polar orthorhombic (Pca21) Hf0.5Zr0.5O2 with Ce on 6.25% of the cation sites, clamped to the polar phase's (111) plane at -3% biaxial strain, in its own lowest orientation, one quasi-random Hf15Zr15Ce2O64 cell
functional: PBEsol
remark: not checked against measurements
minimum pseudocubic lattice parameter: 5.025 Å
middle pseudocubic lattice parameter: 5.045 Å
longest pseudocubic lattice parameter: 5.185 Å

MoOBr₂(ads) on Mo₃Si(110) with Si termination
functional: detailed balance with unit sticking on r²SCAN+rVV10//rev-vdW-DF2
remark: the same calculation in rev-vdW-DF2 missed its lab check on binding energies
log10 of the rate constant for desorption in s⁻¹ at 200 °C: -24.1
log10 of the rate constant for desorption in s⁻¹ at 300 °C: -16.6
log10 of the rate constant for desorption in s⁻¹ at 400 °C: -11.4

pristine ruthenium (0001) substrate, C atom (bonded to 3 H and Si; one of 3 alike) of intact adsorbed SiMe3(OMe), areal coverage of 0.99 per square nanometer
functional: r²SCAN on r²SCAN+rVV10 geometries
remark: the hole is probably overscreened in this small cell; a charge-transfer final state, so the main line may lie higher
q_Bader(C) with the core hole (hole charge included): -1.43 e
Bader electron gain ΔN of the adsorbate in response to core ionization (overestimates the transferred charge): 0.51

sapphire (aluminum(III) oxide), interstitial ruthenium, most stable geometry for each charge state
functional: r²SCAN
remark: the supercell may bias an open shell's anisotropy; not checked against measurements
minimum principal component of the elastic dipole tensor, charge state +3, Fermi level at the valence band maximum (positive for expansion): 15.6 eV
middle principal elastic dipole moment at charge +3, Fermi level at VBM (sign convention: positive expands the crystal): 15.6 eV
highest elastic dipole principal value for the defect with charge +3, Fermi level at the top of the valence band (expansion positive): 59.5 eV

MgCo₆Ge₆ in P6/mmm, geometry optimized at the r²SCAN level
functional: PBEsol
Sharvin conductance per unit area through the (0001) plane: 0.753 ×10¹⁵ S/m²
Sharvin conductance per unit area through the (101̄0) plane: 0.198 ×10¹⁵ S/m²
Sharvin conductance per unit area through the (112̄0) plane: 0.202 ×10¹⁵ S/m²
Sharvin conductance per unit area through the (101̄1) plane: 0.427 ×10¹⁵ S/m²

alpha-quartz GeO2 in P3121, Fe on Ge's site, in the growth that favours it most, with chemical potentials relative to the elements of -2.59 eV for Fe and -3.08 eV for Ge
functional: r²SCAN with HSE06 band edges
remark: not checked against measurements
charge-state +2 formation energy (E_F at the VB maximum): -0.40 eV
charge-state +1 formation energy (E_F at the VB maximum): 0.10 eV
charge-state 0 formation energy (E_F at the VB maximum): 1.77 eV
charge-state -1 formation energy (E_F at the VB maximum): 4.69 eV
defect formation energy E^f for a mid-gap Fermi level: 1.77 eV

reaction Ni(acac)2* → Ni(CH3C(O)CC(CH3)O)(acac)* + H* on Al/Ni-terminated NiAl(110) precovered with 21.9 Ni per nm², 1.64 nm² cell, acac: acetylacetonate
functional: harmonic transition-state theory on optB88-vdW//rev-vdW-DF2
remark: the same calculation in rev-vdW-DF2 missed its lab check on clean surfaces' barriers; the program warned about an electronic state; the surface itself rearranges; may be too fast, as any rise to the separated fragments isn't counted
base-10 logarithm of the forward reaction rate constant in s⁻¹ at 200 °C: -1.2
base-10 logarithm of the forward reaction rate constant in s⁻¹ at 300 °C: 1.2
base-10 logarithm of the forward reaction rate constant in s⁻¹ at 400 °C: 2.9

Gd- and F-doped o-HfO₂ (Pca2₁), Gd on 6.25% of cation sites and F on 3.12% of anion sites, no applied stress, one SQS realization with cell contents Hf₃₀Gd₂O₆₂F₂
functional: PBEsol
tr(ε^S)/3 (static, relative): 22.1
static dielectric constant for E ∥ a (long axis), clamped cell: 19.5
ε_22(0), electronic plus ionic, at fixed strain: 24.2
low-frequency dielectric constant along [001], the polar axis, at constant strain: 22.6

wurtzite ZnO with Sr on 8.33% of the cation sites, stress-free, one quasi-random Zn44Sr4O48 cell
functional: r²SCAN+rVV10
density: 5.639 g cm⁻³
effective frequency of polar phonons polarised perpendicular to c: 387 cm⁻¹
effective polar phonon frequency along c: 362 cm⁻¹

AuAl₂ (gold dialuminide) in Fm3̄m, native gold interstitial
functional: r²SCAN + transition-state theory with r²SCAN vibrations
remark: this method missed its lab check on diffusion in compounds
lg D of the migrating defect, D in cm² s⁻¹, 300 °C: -13.6

the reaction SiI2OH* → SiI2* + OH* on Si-terminated tetragonal WSi2(112)
functional: harmonic transition-state theory on RPBE//rev-vdW-DF2
remark: a pose with a barely broken bond is lower; no saddle, as the path falls straight to the products
log10 of the reverse reaction rate per site in s⁻¹ at unit coverages and 300 °C: 8.6

otherwise clean Si₀.₅Ge₀.₅(001)-(2×1) strained to the Si lattice constant (−2.0%), reaction H* + H* → H2(g) (recombinative desorption) at the two atoms of one dimer (Ge-H and Ge-H), 2.36 nm² surface cell
functional: transition-state theory on rev-vdW-DF2//r²SCAN+rVV10
remark: r2SCAN+rVV10 missed its lab check on barriers; a higher saddle may lie on the way; one random arrangement of the alloy; other bonds change too; the surface rearranged as it relaxed
log10 k (k in s⁻¹) at 400 °C: 1.2
log10 k (k in s⁻¹) at 600 °C: 4.1
log10 k (k in s⁻¹) at 800 °C: 5.9
log10 k (k in s⁻¹) at 1000 °C: 7.1

isolated Sn⁰–Re⁰ atom pair, lowest electronic state found, relative to the separated-atom limit
functional: scalar-relativistic CCSD(T)
remark: not checked against measurements; lacks spin-orbit coupling, which matters here
energy relative to the separated atoms at R = 1.8 Å: 8.758 eV
energy relative to the separated atoms at R = 2 Å: 2.011 eV
energy relative to the separated atoms at R = 2.2 Å: -0.798 eV
energy relative to the separated atoms at R = 2.4 Å: -1.717 eV

tetragonal P4mm KNbO₃(001) slab between two TiN(001) contacts held at the same potential, 17 cation planes thick, ending in KO, rock-salt TiN strained to fit the film, abrupt single-domain model, polarity named as it started, at the interface that the polarization points away from
functional: r²SCAN+rVV10
remark: not checked against measurements; the electrode is strained by up to 6.0%; the film lost most of its polarization as it relaxed
d(outermost film cations–first electrode plane): 2.67 Å
interface-plane rumpling on the electrode side: 0.89 Å
Bader charge per unit area of the electrode half nearer the interface: 3.03 e/nm²
average atoms-in-molecules (AIM) charge q(O) of the film's outermost oxygen: -1.21 e
furthest extent of the film's oxygen beyond its last cation layer towards the electrode: 0.38 Å

gas-phase reaction HfI4 + cyclo[OSiH2OSiH2] → Hf(OSiH2OSiH2I)I3, second reactant: a molecular model of a siloxane ring of two Si; surface modeled: silica
functional: PW6B95-D3(BJ)//ωB97X-D3(BJ)
remark: not checked against measurements
activation enthalpy at 298 K relative to the separated reactants on the singlet surface: -47.2 kJ/mol

beta-trisilicon tetranitride in P6₃/m, nitrogen antisite on the silicon site, N↑ − N↓ equivalent to 0 μB at q = -1 and 1 μB at q = -2
functional: HISS
remark: this method missed its lab check
ε(-/2-) − E_v: 3.37 eV
E_c − ε(-/2-): 3.26 eV

F-43m 3C-SiC with As impurities filling 6.25% of the Si sites (N_As = 3.0×10²¹ cm⁻³), periodic neutral impurities, r2SCAN lattice of the undoped host, spin-orbit coupling neglected
functional: TASK on r²SCAN geometries
remark: not checked against measurements
host-core-aligned shift of the valence band maximum (VBM) with doping: -0.105 eV
spectral weight retained by the valence band edge: 99 %
arsenic character of the valence band edge: 1.3 %
shift of the conduction band minimum on doping, referenced to the host atomic cores: -0.157 eV
remaining spectral weight at the bottom of the conduction band: 99 %
arsenic character of the conduction band edge: 6.9 %

Al(C₂H₅)₃ adsorbate on the Al/Ir-terminated IrAl(110) facet
functional: optB88-vdW//rev-vdW-DF2
remark: the same calculation in rev-vdW-DF2 missed its lab check; a bond is so stretched that an adsorbate may be little more than its pieces; some starts fell apart, so it may be short-lived
adsorption energy ΔE_ads (exothermic negative): -2.05 eV
formation energy relative to Al(s), CH₄(g) and H₂(g): 2.15 eV

substrate-free HfO₂ film 8 cation layers thick, cut parallel to the (110) plane of the monoclinic P21/c crystal, adsorbate density 3 NH₃/38 Å² on each face
functional: r²SCAN+rVV10
remark: not checked against measurements; some molecules are loosely bound and turn easily; sensitive to the arrangement of H
absolute difference in E_vac between the top and bottom surfaces: 0.01 eV
ionisation energy change ΔIE from the bare film (bulk band-edge reference, two-face average): -0.70 eV

B1 magnesium monoxide, interstitial phosphorus (Pᵢ) diffusion, path: the lowest for long-range travel, charge -1
functional: HSE06
remark: not checked against measurements
migration barrier: 1.25 eV
activation volume for migration (positive when the barrier increases with pressure): 2.7 Å3
strain derivative of the migration barrier for biaxial strain in the (001) plane (tensile positive), minimum over orientations: -141 meV/%
strain derivative of the migration barrier for biaxial strain in the (001) plane (tensile positive), maximum over orientations: 13 meV/%
lowest (signed) strain coefficient of the migration energy among orientations, under uniaxial tension along [110]: -166 meV/%
(∂E_m/∂ε)_max over orientations, uniaxial stress along [110], tension positive: 31 meV/%

molecular N₂ at an interstitial site in a-In-Ga-O (In:Ga atomic ratio 2:1), total charge 0, nitrogen present as molecular N₂, not bound to any metal atom
functional: r²SCAN
remark: a learned potential made the glass
d(N–N): 1.095 Å
highest harmonic frequency from a partial Hessian of the defect atoms only: 2374 cm⁻¹
⟨q_Bader⟩ of those N atoms: -0.06 e

planar-constrained hexagonal h-AlN with 16.7% of the cations replaced by La, in-plane cell vectors of the wurtzite phase's (0001) plane scaled by +3% biaxial strain, one special quasi-random Al₄₀La₈N₄₈ cell
functional: HSE06 on r²SCAN+rVV10 geometries
remark: not checked against measurements
energy relative to the wz film: 295.4 meV per formula unit

heterostructure of monolayer MoS₂ on polar monolayer α-In₂Se₃, √7×√7 on 2×2 cells, rotated by 19°, the polar layer strained to fit, the polar layer's dipole towards MoS2, which lies on its fourfold side
functional: rev-vdW-DF2
remark: not checked against measurements
E_VBM − E_vac (top side): -5.570 eV
energy of the conduction band bottom with the top-side vacuum level set to zero: -4.791 eV

first intermediate in the aqueous cleavage of the Ti-N bond of Ti(OH)3-NHTi(OH)3 (a cluster model of the oxidised surface of a nitride of Ti) by H2O2 (keeping its O-O bond), 3 further explicit waters, etchant at 1 mol/L, a path on which the metal first binds the new group; at this point: with the bond whole and a new group other than water on the metal
functional: ωB97M-V/SMD//B3LYP-D4
Ti-N WBO (bond to leaving group): 0.45
net atomic charge of the titanium centre from intrinsic atomic orbitals: 1.46 e
IAO charge on the leaving N: -0.96 e